Calculated properties

- α-quartz SiO2(10-10) with 7.6 vicinal silanols per nm², etch step (*O)3SiF + HF(g) + NH3(g) → (*O)2SiF2 + *OH + NH3(g) (HF breaking the Si-O back bond, with NH3 as the proton's relay), 1.31 nm² cell: rev-vdW-DF2//r2SCAN+rVV10 (remark: r2SCAN+rVV10 missed its lab check on barriers; a higher saddle may lie on the way; a proton is already shared or passed in the adsorbed state; the reference surface relaxed to a lower form) activation barrier (from the adsorbed state) 1.89 eV
- (111) surface of germanium with one H atop every top-layer Ge atom, etch step (*Ge)SiI3 + I(g) → *Ge• + SiI4(g) (I• breaking the last Si-Ge back bond, from the Si side), 1.25 nm² cell: HSE06-D3(BJ)//r2SCAN+rVV10 (remark: this method missed its lab check on barriers; a barrierless path may exist; its electronic state is in doubt; semilocal DFT tends to lower or remove radicals' barriers) activation barrier (from the adsorbed state) 0.71 eV, reverse barrier (from the adsorbed products) 0.71 eV, overall barrier (largest rise from any state to a later one, desorption included) 0.75 eV
- β-Si<sub>3</sub>N<sub>4</sub>(0001) (NH<sub>2</sub>: 6.0/nm², NH: 6.0/nm²), reaction N-Si(SiCl3)(NH2)2* + NH3 → N-Si(NH2)3* + SiHCl3 (co-reactant's ligand exchange; following N-H* + Si2Cl6 → N-Si(SiCl3)Cl2* + HCl and then N-Si(SiCl3)Cl2* + NH3 → N-Si(SiCl3)Cl(NH2)* + HCl and then N-Si(SiCl3)Cl(NH2)* + NH3 → N-Si(SiCl3)(NH2)2* + HCl; the grafted Si is bonded to one NH of the surface; SiCl3 = trichlorosilyl), 1.50 nm² cell: HSE06-D3(BJ)//r2SCAN+rVV10 with a CCSD(T) cluster correction (remark: r2SCAN+rVV10 missed its lab check on barriers) activation barrier (from the adsorbed state) 0.78 eV, transition-state energy (relative to the separated reactants) 0.40 eV, reverse barrier (from the adsorbed products) 1.37 eV, overall barrier (largest rise from any state to a later one, desorption included) 0.78 eV
- hydroxylated alpha-phase Al<sub>2</sub>O<sub>3</sub>(0001) carrying 5.1 on-top OH and 5.1 bridging OH per nm², etch step *Al + *OH + HCl(g) + H2O(g) → *Al-Cl + H2O(g) + H2O(g) (HCl turning OH into H2O, with H2O as the proton's relay), 1.37 nm² cell: RPBE//r2SCAN+rVV10 (remark: not checked against measurements; a higher saddle may lie on the way; the saddle covers only a later part of the step) activation barrier (from the start of the path) 0.19 eV, transition-state energy (relative to the separated reactants) -0.55 eV, overall barrier (largest rise from any state to a later one, desorption included) 0.66 eV